{"formula": "bare anatase TiO2(101)", "case": "ordered monolayer of the alcohol C4H10O (R-OH → RO* + H*, R = butyl, H* on a surface anion), 2.58 molecules per nm², 1 per cell", "xc": "r2SCAN+rVV10 on rev-vdW-DF2 geometries", "remark": "not checked against measurements; protons moved, so the layer isn't quite the equation's product", "energy change per molecule on reaction of the gas with the uncoated surface (negative if energy is released) [eV]": -1.37}
{"formula": "adsorbed SiH₂Br₂ on bare Cu(111)", "case": "not dissociated, surface concentration 1.14E14 cm-2", "xc": "r2SCAN+rVV10", "remark": "at best metastable, as a reacted form is lower in r2SCAN+rVV10", "net QTAIM charge of the adsorbate [e]": -0.23, "ΔΦ_ads [eV]": -0.09}